Simulation summary

r2SCAN predicts that Lu3Fe2AlSi2 (Cmcm) has a shear modulus of 62.5 GPa and a Young's modulus of 153 GPa.